amorphous-phase InGaZnO4, O atom (of those within 4 Å) whose 1s level changes most at an O vacancy (charge +2) by r2SCAN with a full core hole (remark: such values missed their lab check; a learned potential made the glass; some sites include a lasting rearrangement of the glass) => shift of the onset of the O K-edge absorption (relative to the same atom without the defect, mean over the 6 sites where it's bonded to 1 In, 1 Ga and 1 Zn) -0.18 eV, shift of the onset of the O K-edge absorption (relative to the same atom without the defect, mean over the 9 sites where it's bonded to 1 In, 1 Ga and 2 Zn) 0.11 eV, shift of the onset of the O K-edge absorption (relative to the same atom without the defect, mean over the 3 sites where it's bonded to 1 In and 2 Zn) -0.04 eV, shift of the centroid of the O K-edge absorption (relative to the same atom without the defect, mean over 64 sites) -0.10 eV, shift of the centroid of the O K-edge absorption (relative to the same atom without the defect, lowest of 64 sites) -0.75 eV, shift of the centroid of the O K-edge absorption (relative to the same atom without the defect, highest of 64 sites) 0.60 eV